DFT results

| Crystal | System | Functional | Remark | Result |
|---|---|---|---|---|
| amorphous SiO2 with 4.1 Si-CH3 per nm² | surface Si atom (bonded to 3 O, and to F of the adsorbate; 1.6 Å below the adsorbate-free surface's top heavy atom) beside reacted NF3 (split into CH3F2N (with CH3 from the slab, with no bond to the surface) and F (on Si)), coverage 0.69 per nm² | r²SCAN+rVV10 | one small patch, and a learned potential made the glass; other products may be lower | shortest Si-O bond distance 1.60 Å; distance from Si to its farthest bonded O neighbor 1.64 Å; surface–adsorbate Si–F bond length 1.59 Å |
| Ge-Ge bond cleavage in Ge(GeH3)(OH)2-GeH3 (a cluster model of germanium) by H2F3⁻ in aqueous solution | associative pathway, 3 additional explicit waters, etchant concentration 1 mol/L | ωB97M-V/SMD//B3LYP-D4 | this method missed its lab check; ωB97M-V's barriers for Ge and SiGe are far above those from measured etch rates | ΔG‡(25 °C, largest rise from reactants or any earlier minimum) 118.8 kJ mol⁻¹; log10 of the Eyring rate constant per bond (s⁻¹) at 25 °C and 1 M etchant -8.0; Eyring log(k_2/M⁻¹ s⁻¹) per bond at 25 °C and infinite dilution -8.0 |
| decomposition of adsorbed CHNH2 to adsorbed CHNH and adsorbed H on silicon-terminated HfSi(210) (indexed with b < c < a) | - | rev-vdW-DF2 | not checked against measurements | reaction energy at infinite separation of the adsorbed species 0.22 eV |
| the reaction SiI3CH3* → SiI2CH3* + I* on Si-terminated tetragonal MoSi2(112) | - | r²SCAN+rVV10//rev-vdW-DF2 | the same calculation in rev-vdW-DF2 missed its lab check | E_a from the adsorbed reactant 0.47 eV; E_TS − E(gas-phase reactant) -0.32 eV |
| gaseous PCl2(NEtMe) | name: dichloro(ethylmethylamino)phosphine | ωB97M-V without VV10//ωB97X-D3(BJ) | - | permanent dipole moment 3.35 D |
| amorphous GaZnO_x (Ga/Zn = 2/1) | Zn atom (bonded to 4 O; 3.58 Å from the defect) at an O vacancy holding one H (charge -1; as H on metal; the missing O was bonded to 2 Ga and 1 Zn; nearest metals Ga at 1.3 Å, Ga at 2.0 Å, Zn at 2.1 Å, Ga at 3.1 Å and Ga at 3.3 Å) | DFT-r2SCAN | such values missed their lab check; a learned potential made the glass; metals trap two of the electrons, and in HSE06 such forms are almost never as stable as charge +1 | ⁶⁷Zn C_Q 17.2 MHz; EFG tensor asymmetry 0.44 |
| gaseous AlH(OMe)2⁺ | doublet, cation of: hydridodimethoxoaluminium | ωB97X-D3(BJ) | - | aluminum–hydrogen distance (centre to ligand) 1.545 Å; shortest distance from the central aluminum atom to a ligand oxygen atom 1.627 Å; longest center-to-ligand Al–O distance 1.870 Å; narrowest H–Al–O angle 111 deg; widest angle at aluminum between Al–H and Al–O bonds 146 deg; O–Al–O angle 103 deg |
| aqueous conversion of [Al(C4H4O4)(H2O)5]⁺ (octahedral, singlet, ligand bound by 1 carboxyl O) to [Al(C4H5O4)(OH)(H2O)4]⁺ (octahedral, singlet, ligand bound by 1 carboxyl O, protonated at carboxyl O) | balanced by liquid water; ligand, in any protonation state: succinate | ωB97M-V/SMD//B3LYP-D4 with no outer waters | not checked against measurements | standard Gibbs energy difference (products − reactants) at 25 °C 6.4 kJ mol⁻¹ |